* Zr6N6TeS2 [P-31m]: DFT-PBEsol formation energy -1.69 eV per atom
* MgAg5 [C2/m]: SevenNet-0 (machine-learned potential) formation energy -0.11 eV per atom
* Fe6SnSi [P4/mmm], ferromagnetic order: r²SCAN-L formation energy -0.05 eV per atom
* In3Al3N5Sb [P3m1]: DFT (LDA) (remark: doubtful: it includes the strain energy of another functional's geometry) formation energy -0.68 eV per atom
* ZrSi5CGe5 [P3m1]: DFT-PBEsol formation energy 0.31 eV per atom
* SrCuSi2 [Cmcm]: SevenNet-0 (machine-learned potential) formation energy -0.38 eV per atom
* Au2InGaSe2Te2 [C2]: rVV10 (remark: doubtful: it includes the strain energy of another functional's geometry) formation energy -0.18 eV per atom
* Rb2AgRhCl6 [Fm-3m]: OFR2 formation energy -1.31 eV per atom
* Mn2SnAl [P4/mmm]: RPA@PBEsol (remark: doubtful: it includes the strain energy of another functional's geometry) formation energy 0.04 eV per atom
* MgCu4In [F-43m]: vdW-DF-cx (remark: doubtful: it includes the strain energy of another functional's geometry) formation energy -0.12 eV per atom
* VPt4Si5 [P3m1]: DFT-PBEsol formation energy -0.52 eV per atom
* CrCu5As [P4/mmm]: PET-OMat-S (machine-learned potential) (remark: not the ground state; doubtful: it relaxed to a cell whose proportions differ from the given one's by over 8%) formation energy 0.22 eV per atom